First-principles data

Within DFT (PBEsol), the (11-20) surface plane of LaYPS (R3m, No. 160) (6.1 Å film) is found to have a surface energy of 1.36 J/m2.
Within WC, the neutral point defect V_Ba (site 1 of 2) in ordered Ba0.75Ca0.25F2 (I4/mmm, No. 139) (24-atom cell) is found to have a total spin magnetic moment of the cell of 2 Bohr magnetons and a maximum site-projected spin moment of 0.155 Bohr magnetons.
The neutral point defect V_Y in Y3ScO (Pm-3m, No. 221) (35-atom cell, from the pure elements) was studied in SevenNet-0 (machine-learned potential), where its E_f equals 1.40 eV.
NbMo2 (Fd-3m) was studied in DFT (r2SCAN), where its crystal density equals 9.220 g/cc, its mean nearest-neighbour distance equals 2.778 Å, its cell parameter a equals 7.431 Å and its average bond length from Mo to its 6 closest atoms equals 2.627 Å.